Within GGA-PBEsol, a neutral Bi vacancy (next to 3 I, 2 S and 1 Te) in a sheet of Bi2STeI2 (36-atom cell) (remark: doubtful) is found to have an ionization potential of 5.38 eV.
Within PET-MAD-S 1.6 (machine-learned potential), the (110) surface of RuPdGa2 [P4/mmm] (4.3 Å film) is found to have a surface energy of 1.58 J/m².
Within DFT-LDA, the Pd2UGe2 (100) surface [I4/mmm] (8.2 Å thick layer) (remark: not the ground state) is found to have a work function of 4.34 eV.
The (100) surface of YSc2N3 [Pmmn] (4.9 Å film) was studied in HISS, where its ionization potential equals 3.12 eV.
Within GGA-PBEsol, Sc2Lu2CS3 [Cmmm] is found to have a calculated band gap of 0.00 eV.
Within rMS-RPBEl, Pb_In in InNbTi2 [Fm-3m] (1 in every 8 substituted) is found to have a density of states within about 0.4 eV of the Fermi level of 0.903 states/eV per atom.
the Pd3Ti5 (110) surface [P4/mmm] (4.1 Å thick layer) was studied in GGA-PBEsol, where its density of states within about 0.2 eV of the Fermi level equals 1.584 states/eV per atom.
GaAlTeSe4 [I-4] was studied in GGA-PBEsol, where its mean electron mass equals 0.22 electron masses.
The (311) surface of fluorite-type PtAl2 [Fm-3m] (10.7 Å film) was studied in BEEF-vdW, where its work function equals 4.56 eV.
Within GGA-PBEsol, Zn_Al (site 1 of 2) in Al2Cu2Pd2ZrHf [P-4m2] (1 in every 8 substituted) is found to have a substitution energy of 0.73 eV.
Within HSE, a thin (100)-oriented layer of Al2Ni (thickness ≈ 8 Å, indexed as {100} in the underlying tetragonal cell, In substituted for the outermost Al) (remark: doubtful) is found to have a density of states within about 0.2 eV of the Fermi level of 0.214 states/eV per atom.
Cu_Zn in ZnIr3V2 [P4/mmm] (1 in every 4 substituted) was studied in r²SCAN, where its density of states within about 0.4 eV of the Fermi level equals 0.832 states/eV per atom.
A neutral Ge vacancy (next to 6 Zr) in HfZrCGe [P-6m2] (32-atom cell) was studied in optB88-vdW, where its density of states within about 0.4 eV of the Fermi level equals 0.424 states/eV per atom.
An isolated sheet of ZrCu2S3 [P21/m] (number of layers: 2) was studied in HSE06+D3 (remark: doubtful: the cells may differ in a second way, such as a distortion that only some of them made, so their differences needn't come from the stated change), where its calculated smallest direct gap equals 1.462 eV.
Neutral V_Cu in Sn4Hf3Cu4 [I-42m] (33-atom cell, chemical potentials of the pure elements) was studied in r²SCAN, where its defect formation energy equals 1.32 eV.
Ca2Ba2P2O [I4/mmm] was studied in HSE, where its volume equals 25.7 Å³ per atom.
Within HSE, the Ga2InZnBa (010) surface [Imm2] (11.3 Å thick layer) (remark: doubtful) is found to have a density of states within about 0.2 eV of the Fermi level of 0.413 states/eV per atom.
Within WC, yttrium fluoroselenide (YSeF) [P-6m2] is found to have a bulk modulus of 101 GPa.
Within r²SCAN, neutral Pt_Nb in AlPtNb6 [Pm-3] (32-atom cell, chemical potentials of the pure elements) is found to have a defect formation energy of -1.01 eV.
Within GGA-PBEsol, YCu3P2 [C2/m] is found to have a bulk modulus of 107 GPa.
Al2Rh2Ca [P4/mbm] was studied in r2SCAN+rVV10, where its density of states within about 0.2 eV of the Fermi level equals 0.290 states/eV per atom.
Within r²SCAN, C_Se (next to 1 Ti and 2 Zr) in TiZrSe4 [P2/m] (1 in every 16 substituted) (remark: doubtful: it includes the strain energy of another functional's geometry) is found to have a substitution energy of 4.21 eV.
Within GGA-PBEsol, neutral V_Pt (site 2 of 4) in Sn2Pt9Hf [P4/mmm] (24-atom cell, chemical potentials of the pure elements) is found to have a defect formation energy of 0.68 eV.
Within DFT-LDA, neutral V_In (site 6 of 6) in Al2In6N5P3 [Cm] (calculated in a cell of 32 atoms) is found to have a density of states within about 0.4 eV of the Fermi level of 0.343 states/eV per atom.
Within HSE, AgCuB2Se4 [I-4] (remark: doubtful) is found to have a hole mass (harmonic mean over directions) of 0.487 m_e.
Within r2SCAN-L, Pd2Zr3Hf [P4mm] is found to have a volume of 20.0 Å³ per atom.
Within r²SCAN, Ga2Ag8Sb [C2/m] is found to have a shear modulus (Hill average) of 22.88 GPa, a Young's modulus (Hill average) of 63.34 GPa, a highest zone-centre vibration of the computed cell of 145.4 cm⁻¹, a Poisson's ratio (Hill average) of 0.384, a longitudinal speed of sound in a polycrystal of 3.574 km/s and a transverse speed of sound in a polycrystal of 1.551 km/s.
Within r2SCAN+rVV10, the AlCu2Co (010) surface [C2/m] (6.7 Å thick layer) (remark: doubtful: it includes the strain energy of another functional's geometry) is found to have a surface energy of 2.26 J/m².
the TlBeCl3 (110) surface [C2/m] (13.5 Å thick layer) was studied in r2SCAN+SOC, where its ionization potential equals 7.25 eV.
Neutral O_i in ZnCd3S4 [Amm2] (32-atom cell, chemical potentials of the pure elements) was studied in GGA-PBEsol, where its defect formation energy equals -0.27 eV.
Ta2Sn3Se10 [P-3m1] was studied in DFT-LDA, where its density of states within about 0.4 eV of the Fermi level equals 0.294 states/eV per atom.
Pd_Cu in InCuPtMg [F-43m] (1 in every 8 substituted) was studied in r2SCAN+rVV10, where its substitution energy equals -1.12 eV.